Calculated properties

formula & system & functional & remark & result \\
\hline
hydroxylated α-Al2O3(0001), with 15.3 bridging OH per nm² & reaction O-H* + Sn(OMe)4 → O-Sn(OMe)3* + MeOH (first ligand exchange), 1.37 nm² cell & HSE06-D3(BJ)//r2SCAN+rVV10 & r2SCAN+rVV10 missed its lab check on barriers; the path ends above the lowest product, and the step's own rise may be far lower & overall activation energy (maximum energy increase from any state to any later state, including desorption) 0.68 eV \\
inward migration of nitrogen at the stepped (211) surface of rhodium & θ_N = 9.9 nm⁻² (7 atoms/cell), least-bound atom, IS: lowest subsurface minimum at depth ≤ 2.15 Å, FS: lowest minimum at depth 2.15–4.3 Å, rest of the adlayer still adsorbed & RPBE on rescaled rev-vdW-DF2 geometries & not checked against measurements; a whole plane shifted sideways, so it may depend on the slab's size & overall activation barrier E$_{a}$ (not ZPE-corrected) 1.10 eV \\
Ru(10-10) with 1.1 F per nm² on its terrace & etch step *RuF4 + *F → RuF5(g) (the Ru is an adatom, and takes F from the terrace), 0.92 nm² cell & r2SCAN+rVV10 & not checked against measurements; other bonds change too; r2SCAN+rVV10's magnetism here may be an artefact; the open-shell product is less sure & overall energy barrier, desorption included (largest energy rise from any state to any later state) 6.52 eV \\
β-ZrF4(-111) & ligand transfer F* + Zn(C2H5)2 → C2H5* + ZnF(C2H5), which hands C2H5 to a top Zr atom (originally bonded to 6 F), 1.80 nm² cell & r2SCAN+rVV10 & this method missed its lab check on barriers; a lower path may exist; the product has a lower form & overall energy barrier, desorption included (largest energy rise from any state to any later state) 2.49 eV \\
B penetration into W(110) & B areal density 1.8 nm⁻², initial state: most stable surface site, final state: most stable subsurface site no deeper than 2.15 Å & BEEF-vdW on rescaled rev-vdW-DF2 geometries & not checked against measurements; a lower route may have been missed & overall activation barrier E$_{a}$ (not ZPE-corrected) 2.65 eV \\
diffusion of subsurface F toward the Mo(111) surface & from the preferred subsurface site in the top 2.15 Å to the preferred adsorption site, at 1.9 F atoms per nm² & rev-vdW-DF2 & not checked against measurements & overall activation barrier E$_{a}$ (not ZPE-corrected) 0.82 eV; ZPE(TS) − ZPE(IS) -0.01 eV; prefactor of the rate constant at 300 °C 4.6e+12 s⁻¹ \\
F in-diffusion at Ni/Si-terminated NiSi(111) & b < a < c setting, least strongly bound atom of a 10.4 nm⁻² F adlayer (8/cell), the rest staying adsorbed, lowest-energy surface site → lowest-energy site ≤ 2.15 Å deep & BEEF-vdW on rescaled rev-vdW-DF2 geometries & not checked against measurements; metastable, as a structure with a displaced host atom lies lower; the saddle leads to a state with another adatom moved & overall activation barrier E$_{a}$ (not ZPE-corrected) 3.32 eV \\
ZnF$_{2}$(110) with one added ZnF$_{2}$ unit & ligand transfer F* + AlCl(CH3)2 → CH3* + AlFCl(CH3), which hands CH3 to the added Zn atom (originally bonded to 5 F), surface area of 1.65 nm² per cell & r2SCAN+rVV10 & this method missed its lab check on barriers; a higher saddle may lie on the way; a more strongly bound state lies off this path; a surface atom is also pulled from its site & overall energy barrier, desorption included (largest energy rise from any state to any later state) 2.17 eV \\
α-cristobalite SiO2(101) with 4.9 single silanols per nm² & reaction O-H* + Al(NMe2)3 → O-Al(NMe2)2* + HNMe2 (first ligand exchange), 1.63 nm² cell & rev-vdW-DF2//r2SCAN+rVV10 & r2SCAN+rVV10 missed its lab check on barriers; no saddle was found; the barrier from the intact adsorbed state is unknown; the path ends above the lowest product, and the step's own rise may be far lower & overall activation energy (maximum energy increase from any state to any later state, including desorption) 1.75 eV \\
fluorinated (111) surface of cubic bixbyite Y$_{2}$O$_{3}$, 3.1 F atoms/nm² & ligand transfer F* + TiCl4 → Cl* + TiFCl3, which hands Cl to a top Y atom (originally bonded to 3 O and 3 F), surface area of 1.94 nm² per cell & rev-vdW-DF2//r2SCAN+rVV10 & r2SCAN+rVV10 missed its lab check on barriers; the ligand ends on another atom; the products lie above the transition state; the reagent may bind far more strongly at the surface's O; the saddle covers only part of the step & overall energy barrier, desorption included (largest energy rise from any state to any later state) 1.57 eV \\
(11$\bar{2}$0) surface of α-AlF$_{3}$ & ligand transfer F* + SiCl4 → Cl* + SiFCl3, which hands Cl to a top Al atom (originally bonded to 5 F), surface area of 1.39 nm² per cell & rev-vdW-DF2//r2SCAN+rVV10 & r2SCAN+rVV10 missed its lab check on barriers; a more strongly bound state lies off this path & overall energy barrier, desorption included (largest energy rise from any state to any later state) 0.39 eV \\
Si(100)-(2×1), with one I on each dimer atom & etch step (*Si)2(*SiI)SiI → the surface without it + SiI2(g) (SiI2 leaving, with its neighbour's I), 1.18 nm² cell & RPBE//r2SCAN+rVV10 & r2SCAN+rVV10 missed its lab check on barriers; a ligand bridges two atoms, which the equation doesn't show; for the first to leave a perfect terrace; includes the strain of a crowded layer; the saddle may be that of another motion & overall energy barrier, desorption included (largest energy rise from any state to any later state) 3.07 eV \\
fluorinated wurtzite ZnO (10$\bar{1}$0) surface with an F coverage of 11.9 nm⁻² & ligand transfer F* + Sn(CH3)4 → CH3* + SnF(CH3)3, which hands CH3 to a top Zn atom (originally bonded to 4 F and 1 O), surface area of 1.34 nm² per cell & r2SCAN+rVV10 & this method missed its lab check on barriers; a more strongly bound state lies off this path; the surface is metastable, as it has a lower form & overall energy barrier, desorption included (largest energy rise from any state to any later state) 1.01 eV \\
amorphous InGaZnO$_{4}$ surface with an OH density of 6.9 nm⁻² & reaction O-H* + O-SiMe2(NMe2)* → (O)2SiMe2* + HNMe2 (later ligand exchange; following O-H* + SiMe2(NMe2)2 → O-SiMe2(NMe2)* + HNMe2; the grafted Si is bonded to one O of the surface), A = 1.16 nm² per surface cell & ωB97M-V//r2SCAN+rVV10 & r2SCAN+rVV10 missed its lab check on barriers; a higher saddle may lie on the way; may be largely strain; one patch of a glass that a learned potential made; other bonds change too; the path ends above the lowest product, and the step's own rise may be far lower; the saddle covers only part of the step & overall activation energy, largest rise from any state to a later one, with desorption included 1.17 eV \\
near-surface H diffusion into the Si-terminated ZrSi$_{2}$(021) slab & axes c < a < b, the most weakly bound atom of an adsorbed layer of 9.8 H atoms/nm² (6 per cell), with the others left on the surface, from its most stable site up to 2.58 Å deep to that 2.58 to 5.16 Å deep & BEEF-vdW on rescaled rev-vdW-DF2 geometries & not checked against measurements & overall activation barrier E$_{a}$ (not ZPE-corrected) 0.35 eV \\
H-covered 4H-SiC(0001) & reaction Cl(g) + H* → HCl(g) (abstraction by a radical) at a surface Si atom, 0.98 nm² cell & HSE06-D3(BJ)//r2SCAN+rVV10 with a ωB97M-V cluster correction & r2SCAN+rVV10 missed its lab check on barriers; no saddle was found & overall activation energy (maximum energy increase from any state to any later state, including desorption) 0.18 eV \\
penetration of atomic fluorine into the silicon-terminated (112) surface of tetragonal-phase MoSi$_{2}$ & θ_F = 9.7 nm⁻² (8 atoms/cell), least-bound adatom, IS: lowest on-surface minimum, FS: lowest subsurface minimum at depth ≤ 2.15 Å, rest of the adlayer still adsorbed & BEEF-vdW on rescaled rev-vdW-DF2 geometries & not checked against measurements; a whole plane shifted sideways, so it may depend on the slab's size; a lower route may have been missed & overall activation barrier E$_{a}$ (not ZPE-corrected) 5.98 eV \\
outward diffusion of O at the N-terminated ε-TaN(10-11) surface & the most weakly bound atom of an adsorbed layer of 4.8 O atoms/nm² (4 per cell), with the others left on the surface, from its most stable site 2.15 to 4.3 Å deep to that up to 2.15 Å deep & rev-vdW-DF2 & not checked against measurements; the saddle leads to a state with a displaced host atom & overall activation barrier E$_{a}$ (not ZPE-corrected) 3.14 eV; ZPE(TS) − ZPE(IS) -0.04 eV; prefactor of the rate constant at 300 °C 9.3e+12 s⁻¹ \\
F-covered monoclinic HfO$_{2}$($\bar{1}$11), 18.3 F atoms/nm² & ligand transfer F* + B(OCH3)3 → OCH3* + BF(OCH3)2, which hands OCH3 to a top Hf atom (originally bonded to 5 F and 3 O), surface area of 1.31 nm² per cell & ωB97M-V//r2SCAN+rVV10 & r2SCAN+rVV10 missed its lab check on barriers; a higher saddle may lie on the way; other bonds change too; the barrier may be largely the molecule's release from another site; the product has a lower form; the starting site has a lower form; the surface is metastable, as it has a lower form & overall energy barrier, desorption included (largest energy rise from any state to any later state) 1.15 eV \\
P in-diffusion at Al/Ir-terminated IrAl(110) & P coverage 2.0 nm⁻², inward, lowest-energy surface site → lowest-energy site at 2.15–4.3 Å depth & RPBE on rescaled rev-vdW-DF2 geometries & not checked against measurements; a whole plane shifted sideways, so it may depend on the slab's size; a lower route may have been missed; the saddle leads to a state with a displaced host atom & overall activation barrier E$_{a}$ (not ZPE-corrected) 5.90 eV \\
Ge(111) with one H bonded to every outermost Ge atom & etch step (*Ge)SiH2Cl + H(g) → *Ge• + SiH3Cl(g) (H• breaking the last Si-Ge back bond, from the Si side), surface area of 1.25 nm² per cell & HSE06-D3(BJ)//r2SCAN+rVV10 & this method missed its lab check on barriers; no saddle was found; semilocal DFT tends to lower or remove radicals' barriers & overall energy barrier, desorption included (largest energy rise from any state to any later state) 0.39 eV \\
near-surface Si diffusion into the Al-terminated Al$_{3}$Ti(110) slab & Si areal density 1.4 nm⁻², initial state: most stable surface site, final state: most stable subsurface site no deeper than 2.15 Å & r2SCAN+rVV10 on rescaled rev-vdW-DF2 geometries & not checked against measurements; metastable, as a structure with a displaced host atom lies lower; a lower minimum on the outer side makes the barrier from there higher; the saddle leads to a state with a displaced host atom & overall activation barrier E$_{a}$ (not ZPE-corrected) 1.70 eV \\
outward S diffusion at Ti$_{5}$Si$_{3}$(0001) (Si/Ti termination) & from the preferred subsurface site in the top 2.15 Å to the preferred adsorption site, at 2.1 S atoms per nm² & RPBE on rescaled rev-vdW-DF2 geometries & not checked against measurements & overall activation barrier E$_{a}$ (not ZPE-corrected) 2.51 eV \\
ScF$_{3}$(100) slab at its fivefold-coordinated site & ligand transfer F* + SiBr4 → Br* + SiFBr3, which hands Br to a top Sc atom (originally bonded to 5 F), surface area of 1.62 nm² per cell & HSE06-D3(BJ)//r2SCAN+rVV10 & r2SCAN+rVV10 missed its lab check on barriers; a more strongly bound state lies off this path & overall energy barrier, desorption included (largest energy rise from any state to any later state) 0.47 eV \\